Computed values

baddeleyite-type hafnium oxide, (In_Hf–Ta_Hf) defect complex, charge -1, spin 1/2, about C1 symmetry, nucleus: O with 1 Hf at 2.01 Å, 1 Ta at 2.01 Å and 1 In at 2.24 Å, 2.01 Å from the atom with the most spin by r2SCAN on HSE06 geometries => net spin on the atom (in its Voronoi cell) 0.031 electrons
amorphous InZnO_x (In/Zn = 2/1), Zn atom (bonded to 4 O at 1.93 to 2.13 Å), quenched, defect-free, sample ID 5 by HSE06 on r2SCAN geometries (remark: such values missed their lab check; a learned potential made the glass) => quadrupole coupling C_Q of ⁶⁷Zn -21.7 MHz
clean Cu(100), reaction WCl5 → WCl4* + Cl* (dissociative adsorption), 1.01 nm² surface cell by rev-vdW-DF2//r2SCAN+rVV10 (remark: not checked against measurements) => adsorption energy before reaction (negative if bound) -2.46 eV, reaction energy (from the separated reactants to the product) -2.42 eV, reaction energy (from the separated reactants to the product, at the best site found) -2.81 eV
P replacing one Si atom near the interface of the Al2O3/Si(001) stack after H addition, depth 3.2 Å in the Si, upper (001) face against Al2O3, interface 1 by HSE06 (remark: one site in one model; a metastable level; the passivant doesn't stay bonded at the defect; this method missed its lab check) => transition level above valence band of Si (+2/+1) 0.16 eV, transition level above valence band of Si (+1/0) 0.02 eV
lone Pt atom adsorbed on W(110) with both in-plane lattice constants expanded by 1.5% by RPBE (remark: the same calculation in r2SCAN+rVV10 missed its lab check on metal adatoms) => adsorption energy from the free atom (negative if bound) -5.972 eV
aqueous silicon–hydrogen bond oxidation in the SiH(SiH3)2–H cluster model of Si with H2O2 as the oxidizer, reactants plus 4 explicit H2O, etchant conc. 1 M, multistep oxidative route by PBE0-D3(BJ)/SMD//B3LYP-D4 (remark: this method missed its lab check; the change with temperature is unreliable) => log10 of the Eyring rate per bond in s⁻¹ (80 °C, 1 mol/L of etchant) -7.7
reaction Ni(acac)2(g) + 3 SiH2I2(g) → NiSi(s) + 2 SiI3OC(CH3)(CHC(CH3)(O))(g) + 3 H2(g), acac: acetylacetonate by optB88-vdW//rev-vdW-DF2 (remark: this method missed its lab check, putting depositions too far uphill) => electronic reaction energy -2.33 eV, reaction free energy with each gas at 1 bar (200 °C) -2.52 eV, reaction free energy with each gas at 1 bar (300 °C) -2.55 eV, reaction free energy with each gas at 1 bar (400 °C) -2.58 eV
the reaction CFO* → CF* + O* on Ru(0001) precovered with 9.8 O per nm², 1.02 nm² cell by r2SCAN+rVV10//rev-vdW-DF2 (remark: the same calculation in rev-vdW-DF2 missed its lab check on clean surfaces' barriers; the barrier may be too high, as the path starts above the reactants' lowest state; the layer rearranges into a higher form than its reference, and a lower one may exist) => activation barrier from the adsorbed reactant 1.73 eV, reverse activation barrier from the separately adsorbed products 1.64 eV, energy of the transition state less that on the clean surface, both relative to the gas 1.05 eV
SiO2 on the basal planes of 4H-SiC, O atom (bonded to 2 Si at 1.65 Å with an angle of 164°; 2.6 Å from the defect's centre; 2.4 Å into the amorphous SiO2 from the interface at the Si face (0001) of 4H-SiC) at a Si dangling bond (backed by three C) with added SH (charge +1; spin moment 1 μB; 0.7 Å into the amorphous SiO2 from the interface at the Si face (0001) of 4H-SiC) in a stack by HSE06 (remark: one small model of the interface) => intrinsic-atomic-orbital (IAO) charge of O (ground state) -0.87 e
amorphous InGaO_x (In/Ga = 1/2), O atom (bonded to 1 In and 2 Ga at 1.89 to 2.11 Å) (the lower in coupling of 2 such), quenched, defect-free, sample ID 5 by r2SCAN (remark: such values missed their lab check; a learned potential made the glass) => quadrupole coupling C_Q of ¹⁷O 3.57 MHz, field-gradient asymmetry η 0.29
amorphous GaZnO_x (Ga/Zn = 1/5), Zn atom (bonded to 4 O; 3.83 Å from the defect) at an O vacancy holding one H (charge -1; as H on metal; the missing O was bonded to 1 Ga and 3 Zn; nearest metals Ga at 1.7 Å, Zn at 1.8 Å, Zn at 2.3 Å, Zn at 2.6 Å and Zn at 3.1 Å) by r2SCAN (remark: not checked against measurements; a learned potential made the glass; it may ionize in a larger cell; metals trap two of the electrons, and in HSE06 such forms are almost never as stable as charge +1; without the cell's charged background, about 0.2 eV higher per unit of positive charge; with the core hole its sign may differ) => initial-state Zn 1s binding-energy shift (relative to its element's mean in the defect-free film) 0.29 eV, initial-state Zn 1s binding-energy shift (relative to the same atom without the defect) -0.07 eV
monolayer of MoS2, then modified (S replaced by 2 O: 5.7 per nm²), recoil ejection of SO3 from the surface, kick along the outward normal to the group SO3 as a whole with ligands that it shared with its neighbours, which has 1 S-O and 1 O-Mo bonds to the surface and whose S lies 0.71 Å below the highest atom, 1.40 nm² cell at 0 K, one trajectory after a recoil of 2.007 eV by r2SCAN molecular dynamics (remark: may be off, as the trajectory didn't conserve energy well) => force pulling the SO3 back (at 29.04 fs) 2.16 eV/Å, force pulling the SO3 back (at 74.04 fs) -0.02 eV/Å, force pulling the SO3 back (at 122.04 fs) 0.16 eV/Å, force pulling the SO3 back (at 179.04 fs) 0.05 eV/Å, force pulling the SO3 back (at 236.04 fs) 0.03 eV/Å
metal–ferroelectric–metal stack (P4mm KNbO3 (001) film, TiN (001) electrodes, short-circuited), 16 cation planes thick, ending in NbO2 below and KO above, rock-salt TiN strained to fit the film, started as one domain, polarized away from the top interface, planes counted from the interface that the polarization points away from by r2SCAN+rVV10 (remark: not checked against measurements; the electrode is strained by up to 6.0%) => mean cation Bader charge in cation plane 13 0.83 e, mean cation Bader charge in cation plane 14 2.81 e, mean cation Bader charge in cation plane 15 0.83 e, mean cation Bader charge in cation plane 16 2.39 e
isolated Ag adatom at the B-type step (triangular microfacet) on Zn(0001) by PBEsol (remark: the same calculation in r2SCAN+rVV10 missed its lab check on metal adatoms) => adsorption energy at the step's foot, from the free atom (negative if bound) -2.766 eV
N3Nb4 [I4/mmm], Cd_Nb defect, lowest of the nonequivalent sites, elemental-reference or zero-vacancy-energy bounds for the rich limits, equilibrium with other compounds disregarded by optB86b-vdW on r2SCAN geometries (remark: not checked against measurements) => solution energy (Nb-rich, Cd from bulk Cd) 3.40 eV, solution energy (N-rich, Cd from bulk Cd) 1.39 eV
amorphous GaZnO_x (Ga/Zn = 1/2), O atom (bonded to 1 Ga and 2 Zn; 2.75 Å from the defect) at interstitial H (charge -1; as H on metal; nearest metals Zn at 1.7 Å, Zn at 1.8 Å, Zn at 2.7 Å, Zn at 3.0 Å and Zn at 3.3 Å) by r2SCAN (remark: such values missed their lab check; a learned potential made the glass; usually not the lowest form at this charge; includes a lasting rearrangement of the glass) => quadrupole coupling C_Q of ¹⁷O 4.60 MHz, field-gradient asymmetry η 0.60
amorphous InZnO_x (In/Zn = 5/1), O atom (bonded to 4 In; 3.70 Å from the defect) at an O vacancy holding two H (charge 0; as two H on metals; the missing O was bonded to 3 In; nearest metals In at 2.0 Å, In at 2.1 Å, In at 2.2 Å, In at 3.3 Å and Zn at 3.3 Å) by r2SCAN (remark: not checked against measurements; a learned potential made the glass; with the core hole its sign may differ) => initial-state O 1s binding-energy shift (relative to its element's mean in the defect-free film) 0.03 eV, initial-state O 1s binding-energy shift (relative to the same atom without the defect) -0.30 eV
bare Al(111), band of the skeletal bend at CH bonded to two C (mixed with the bend of CH bonded to two C; the higher in wavenumber of 2 such; one mode per cell) at the reacting site after the step RuCp2 → Ru(C5H5)* + C5H5*, 1.1 nm² cell by rev-vdW-DF2 (remark: not checked against measurements; the product may have lower forms) => infrared intensity (per cell, field normal to the surface) 2.0 km/mol
the product complex of the gas-phase abstraction Co(tmeda)Cl2 + NH2 → Co(CH3N(CH2)CH2CH2N(CH3)CH3)Cl2 + NH3, triplet; tmeda: tetramethylethylenediamine by PW6B95-D3(BJ)//ωB97X-D3(BJ) (remark: not checked against measurements; spin-contaminated) => enthalpy at 298 K relative to the separated reactants -139.1 kJ/mol
alpha-beryllium oxide, B_Be defect, q = -1, B displaced from the lattice site after relaxation by PBEsol (partly with r2SCAN force constants) + T-matrix (remark: not checked against measurements; the defect's scattering is probably a little low; a charged defect's resonance can depend on the cell's size) => lowest resonant phonon-scattering frequency (sharp or broad, from the scattering phase shifts) 5.4 THz
C2H5 on the Al/Cu-terminated (101) facet of the θ phase of CuAl2 by r2SCAN+rVV10//rev-vdW-DF2 (remark: the same calculation in rev-vdW-DF2 missed its lab check) => formation energy (against CH4(g) and H2(g)) 0.95 eV
SiH2Cl2 silylation of the tantalum precursor Ta((CH3)3CN)(N(CH3)2)3 in the gas phase, forming Ta((CH3)3CN)(N(CH3)2)2(SiHCl2) and releasing HN(CH3)2 by PW6B95-D3(BJ)//ωB97X-D3(BJ) (remark: not checked against measurements) => reaction enthalpy at 298 K 50.6 kJ/mol
nickel [Fm-3m], substrate-free layer, 0.4 nm thick, parallel to the (111) plane, 2-atomic-layer-thick film by r2SCAN on rescaled PBEsol geometries (remark: this method missed its lab check on elements' work functions) => work function 5.01 eV
SiH4 adsorbed on Si-terminated CoSi2(111) precovered with 4.0 (Cp) per nm², surface cell area 1.49 nm² by optB88-vdW//rev-vdW-DF2 (remark: the same calculation in rev-vdW-DF2 missed its lab check on clean surfaces; the layer has a lower arrangement that the search missed; the clean surface's cell may differ in width) => change in adsorption energy from the clean surface (positive if weaker) -0.09 eV